- amorphous In-Ga-Zn oxide (In:Ga:Zn = 2:3:1), O atom (neighbours Ga at 1.89 Å (which has 3 O), Ga at 1.98 Å (5 O), Zn at 2.04 Å (4 O), Zn at 2.24 Å (5 O); 3.48 Å from the defect) at an O vacancy holding one H (charge 0; as H on metal; the missing O was bonded to 2 In, 1 Ga and 1 Zn; nearest metals In at 2.0 Å, Zn at 2.2 Å, Ga at 2.4 Å, In at 2.9 Å and Ga at 3.5 Å): HSE06 on r2SCAN geometries (remark: not checked against measurements; a learned potential made the glass; it may ionize in a larger cell; this form is never the stable one in HSE06) ¹⁷O isotropic hfcc -64.0 MHz, principal ¹⁷O hyperfine coupling constant of smallest magnitude -43.0 MHz, principal ¹⁷O HFCC (middle in magnitude) -44.0 MHz, largest-magnitude principal component of the oxygen-17 hyperfine interaction -104 MHz
- amorphous Ga2O3, O atom (neighbours Ga at 1.84 Å (which has 3 O), Ga at 1.88 Å (5 O), Ga at 1.98 Å (3 O); 2.39 Å from the defect) at an O vacancy with one H 3.4 Å away (charge 0; as H on metal; the missing O was bonded to 3 Ga; the metals nearest to the vacant site are Ga at 2.2 Å, Ga at 2.4 Å, Ga at 2.6 Å, Ga at 3.1 Å and Ga at 3.3 Å): r2SCAN meta-GGA (remark: not checked against measurements; a learned potential made the glass; this form is never the stable one in HSE06) ¹⁷O isotropic hfcc -88.0 MHz, principal ¹⁷O hyperfine coupling constant of smallest magnitude -77.0 MHz, principal ¹⁷O HFCC (middle in magnitude) -78.0 MHz, largest-magnitude principal component of the oxygen-17 hyperfine interaction -108 MHz
- amorphous Ga-Zn oxide (Ga:Zn = 2:1), O atom (neighbours Ga at 1.84 Å (which has 4 O), Ga at 1.85 Å (4 O), Ga at 2.14 Å (3 O); 3.83 Å from the defect) at an O vacancy holding one H (charge 0; as H on metal; the missing O was bonded to 2 Ga and 1 Zn; nearest metals Ga at 1.8 Å, Zn at 2.0 Å, Ga at 2.4 Å, Ga at 2.6 Å and Zn at 3.2 Å): r2SCAN meta-GGA (remark: not checked against measurements; a learned potential made the glass; it may ionize in a larger cell; this form is never the stable one in HSE06) ¹⁷O isotropic hfcc -101 MHz, principal ¹⁷O hyperfine coupling constant of smallest magnitude -93.0 MHz, principal ¹⁷O HFCC (middle in magnitude) -93.0 MHz, largest-magnitude principal component of the oxygen-17 hyperfine interaction -116 MHz
- In-Ga-O in the amorphous phase (In:Ga at. ratio 1:1), O atom (neighbours Ga at 1.86 Å (which has 3 O), In at 2.13 Å (6 O), In at 2.17 Å (6 O); 2.97 Å from the defect) at an O vacancy holding one H (charge 0; as H on metal; the missing O was bonded to 2 In and 1 Ga; nearest metals Ga at 2.0 Å, In at 2.0 Å, In at 2.1 Å, In at 3.7 Å and Ga at 3.7 Å): LAK on r2SCAN geometries (remark: not checked against measurements; a learned potential made the glass; it may ionize in a larger cell; this form is never the stable one in HSE06) ¹⁷O isotropic hfcc -70.6 MHz, principal ¹⁷O hyperfine coupling constant of smallest magnitude -63.1 MHz, principal ¹⁷O HFCC (middle in magnitude) -63.1 MHz, largest-magnitude principal component of the oxygen-17 hyperfine interaction -85.6 MHz